{"formula": "Ga2 Mg1", "sg": "P6_3/mmc, no. 194", "xc": "HISS", "theoretical band gap [eV]": 0.0}
{"formula": "Ag1 Mg3 Sr4(110)", "sg": "P4/mmm, no. 123", "case": "film thickness 11.4 Å", "xc": "HSE06 hybrid DFT", "theoretical band gap [eV]": 0.0}
{"formula": "Hf5ZrAl2C2", "sg": "Amm2", "xc": "HSE12s", "theoretical band gap [eV]": 0.0}
{"formula": "Mo2CoNi", "sg": "I4/mmm", "xc": "r2SCAN meta-GGA", "theoretical band gap [eV]": 0.0}
{"formula": "Al1 Ga2 Zr6", "sg": "P-62m, no. 189", "xc": "DFT (PBEsol)", "theoretical band gap [eV]": 0.0}
{"formula": "N5 Nb3 Ti2(001)", "sg": "C2/m, no. 12", "case": "film thickness 9.7 Å", "xc": "HSE06 hybrid DFT", "theoretical band gap [eV]": 0.0}
{"formula": "As2 Mg2 Y1", "case": "slab cut parallel to the (11-20) plane, roughly 11 angstroms thick, using the ordered phase's crystallographic axes", "xc": "HSE06 hybrid DFT", "theoretical band gap [eV]": 0.0}
{"formula": "Ni1 Rh1(100)", "sg": "I4_1/amd, no. 141", "case": "film thickness 7.2 Å", "xc": "HSE06 hybrid DFT", "theoretical band gap [eV]": 0.0}
{"formula": "La4AlSbSe2", "sg": "P2/m", "xc": "HSE12s", "theoretical band gap [eV]": 0.0}
{"formula": "MgSc5Ni6", "sg": "Immm", "xc": "HSE06 hybrid DFT", "theoretical band gap [eV]": 0.0}
{"formula": "Au5 Sc1(010)", "sg": "C2/m, no. 12", "case": "film thickness 8.1 Å", "xc": "HSE12", "theoretical band gap [eV]": 0.0}
{"formula": "Ti5WMn4", "sg": "P4/mmm", "case": "(110) surface, 8.4 Å film", "xc": "DFT (PBEsol)", "theoretical band gap [eV]": 0.0}